First-principles data

crystal & system & method & remark & result \\
\hline
one additional Br atom incorporated in an amorphous WN matrix & in one cell, at the most stable site, with nearby atoms W 2.55, W 2.58, W 2.58, N 2.63, N 2.71, N 2.81, N 2.81, W 3.02, W 3.21, W 3.22 Å away, without zero-point energy & PBEsol on rescaled r2SCAN geometries & not checked against measurements; a site's energy may be too low, if the glass itself settled; a most stable site has a host atom moved to another place, and a lower one may have been missed; a learned potential made the glass & solution energy at the most stable site (per atom, from Br2 gas) 0.97 eV \\
an extra C atom in amorphous Ti47N33O20 & in one cell, at the most stable site, with nearby atoms Ti 2.04, Ti 2.11, Ti 2.12, Ti 2.18, Ti 2.21, Ti 2.24 Å away, without zero-point energy & RPBE on rescaled r2SCAN geometries & not checked against measurements; a most stable site has a host atom moved to another place, and a lower one may have been missed; a learned potential made the glass & solution energy at the most stable site (per atom, from diamond) -0.87 eV \\
an extra O atom in amorphous W2N & in one cell, at the most stable site, with nearby atoms W 2.09, W 2.16, W 2.22, W 2.25 Å away, without zero-point energy & PBEsol on rescaled r2SCAN geometries & not checked against measurements; a site's energy may be too low, if the glass itself settled; a cell of the glass isn't fully settled; a most stable site has a host atom moved to another place, and a lower one may have been missed; a learned potential made the glass & solution energy at the most stable site (per atom, from triplet O2 gas) -3.74 eV \\
one additional N atom incorporated in an amorphous Ta50N32O18 matrix & energetically most favourable site in one cell, with tantalum neighbours 2.06, 2.11, 2.14 and 2.20 Å away, ZPVE omitted & RPBE on rescaled r2SCAN geometries & not checked against measurements; a cell of the glass isn't fully settled; a most stable site has a host atom moved to another place, and a lower one may have been missed; a learned potential made the glass & solution energy at the most stable site (per atom, from N2 gas) -1.79 eV \\